At the HSE level, Na3SnSiO4(BO3) [P2_1/m] shows a theoretical band gap of 4.90 eV. At the r²SCAN level, LaRhCuGa2 [I-4m2] shows an electrons per atom (filled shells, La 5d) of 2.1, a band centre from the Fermi level (filled shells, La 5d) of -2.50 eV, an electrons per atom (filled shells, La 4f) of 0.2, a band centre from the Fermi level (filled shells, La 4f) of -1.80 eV, an electrons per atom (filled shells, Rh 4d) of 8.4 and a band centre from the Fermi level (filled shells, Rh 4d) of -2.51 eV.